Calculated properties

amorphous SiO2 surface with 4.1 OH groups per nm², band of the Si-N stretch of N bonded to two C and Si (mixed with the skeletal bend at Si bonded to two C, N and O; skeletal bend at N bonded to two C and Si; one mode per cell) at the reacting site after the step O-H* + SiMe3(NC4H8) → O-SiMe2(NC4H8)* + CH4, 1.5 nm² cell; r2SCAN+rVV10 (remark: one small patch, and a learned potential made the glass; the product may have lower forms); average bond length for the stretching mode 1.765 Å; longitudinal interatomic force constant (Cartesian IFC) of the bond 15.9 eV/Å²